the second transition state in the aqueous cleavage of the Si-Si bond of SiH(OH)-Si on an edge of a ten-atom cage cut from silicon and capped with H, as on a (100) face (a cluster model of silicon) by water (helped by H3PO4), 3 further explicit waters, etchant at 1 mol/L, associative path; at this point: Si-Si breaks by ωB97M-V/SMD//B3LYP-D4 -> Si–Si(leaving group) Wiberg bond index 0.12, charge of the central Si in Knizia's intrinsic atomic orbital scheme 1.19 e, IAO atomic charge on the departing Si atom -0.41 e
first transition state in the aqueous oxidation of the Si-Si bond of SiH3-SiH3 (a cluster model of silicon) by HO2⁻, 6 further explicit waters, etchant at 1 mol/L, multistep oxidation; at this point: Si-O forms by ωB97M-V/SMD//B3LYP-D4 -> Si–Si(leaving group) Wiberg bond index 1, charge of the central Si in Knizia's intrinsic atomic orbital scheme 0.38 e, IAO atomic charge on the departing Si atom 0.44 e